Simulation summary

compound; symmetry; method; remark; result
monoclinic Th3Se3H3IBr2; Cm; HSE06+D3(BJ); -; calculated band-gap energy 3.50 eV
KrCl2; P42/mnm; rVV10; doubtful; effective mass of electrons 0.96 mₑ